First-principles data

* free-standing 8-cation-layer film of hexagonal P-3m1 La2O3 with (11-20) faces, indexing cell 3.9 Å × 3.9 Å × 6.1 Å, H2O uptake of 2 per 41 Å² per side: HSE06 on r2SCAN+rVV10 geometries (remark: not checked against measurements) ΔE relative to bulk P-3m1 hexagonal phase and free H2O (0 K) -28.5 meV per cation